{"formula": "CaHfN2", "sg": "R-3m", "case": "magnesium on the calcium site, 1 of 16 replaced", "xc": "HSE06", "a-axis length [Å]": 3.274, "lattice parameter c [Å]": 16.68, "⟨d⟩ from the doped site to its 6 NNs [Å]": 2.428, "lattice volume change on a per-atom basis [%]": -0.714}
{"formula": "Na3Ba3AsSb2", "sg": "P-62m", "case": "(10-10) facet, 7.2 Å slab", "xc": "HSE06", "calculated Eg^dir [eV]": 0.735}
{"formula": "Hg3Zn5S7Se", "sg": "P3m1", "case": "neutral zinc-site vacancy (site 5 of 5), 48-atom supercell", "xc": "r2SCAN", "remark": "doubtful: the moment doesn't fit the electron count, so bands are partly filled on this k-mesh", "total spin magnetic moment of the cell [Bohr magnetons]": 0.750, "maximum site-projected spin moment [Bohr magnetons]": 0.116}
{"formula": "Cs2MgZnTl2F8", "sg": "Amm2", "xc": "GAM", "electron band mass [m_e]": 0.61}
{"formula": "Ba2Pd6SiP", "sg": "R-3m", "case": "neutral P interstitial, 30-atom cell", "xc": "r2SCAN", "greatest distance moved by any host atom [Å]": 0.964}
{"formula": "LaY2In3Se6", "sg": "C2/m", "xc": "HSE06", "formation energy referenced to the R-3m phases of YInSe2 and LaInSe2 [meV atom⁻¹]": 4.719}
{"formula": "MnPd4Cu4", "sg": "I4/mmm", "xc": "MACE-MPA-0 (machine-learned potential)", "elastic constant C44 [GPa]": 87.19, "Poisson's ratio νH in the Hill approximation": 0.324, "vL (polycrystal) [km/s]": 4.770, "polycrystalline transverse sound velocity [km/s]": 2.434, "θD^el [K]": 338.0}
{"formula": "Ti3Ta3C4Si2", "sg": "P-3m1", "case": "neutral interstitial carbon, 48-atom supercell", "xc": "HSE12", "electronic density of states near the Fermi level (within about 0.4 eV) [states/eV per atom]": 0.241}
{"formula": "Au8Sn", "sg": "I4/mmm", "case": "(100) facet, 8.8 Å slab", "xc": "PBEsol+D3(BJ)-ATM", "γ_surf [J/m2]": 1.6}
{"formula": "ordered Zr3Se1.5S0.5", "sg": "Amm2", "xc": "PET-MAD-S 1.6 (machine-learned potential)", "polycrystalline transverse sound velocity [km/s]": 2.574, "θD^el [K]": 306.1}
{"formula": "Si4C", "sg": "I41/amd", "case": "As substituting for Si (next to 2 C), 1 in 40", "xc": "rMS-RPBEl", "electronic density of states near the Fermi level (within about 0.4 eV) [states/eV per atom]": 0.137}
{"formula": "Ta5NbC6", "sg": "P-3m1", "xc": "PBEsol", "electronic density of states near the Fermi level (within about 0.4 eV) [states/eV per atom]": 0.300}
{"formula": "Cs2RbI3", "sg": "Immm", "xc": "r2SCAN", "V/N [Å³/atom]": 56}
{"formula": "CoSb2-type IrN2", "case": "boron on the nitrogen site (site 1 of 2), 1 of 24 replaced", "xc": "r2SCAN", "a-axis length [Å]": 4.859, "cell parameter along the b axis [Å]": 4.896, "lattice parameter c [Å]": 4.897, "mean dopant–nearest-neighbour distance [Å]": 1.392, "lattice volume change on a per-atom basis [%]": 0.860}
{"formula": "TaNbNi", "sg": "Fmmm", "case": "(110) facet, 8.4 Å slab", "xc": "r2SCAN", "γ_surf [J/m2]": 2.7}
{"formula": "MgPtPdAg", "sg": "Pmmm", "case": "neutral Mg-on-Pt antisite, 32-atom cell", "xc": "HISS", "electronic density of states near the Fermi level (within about 0.4 eV) [states/eV per atom]": 0.216}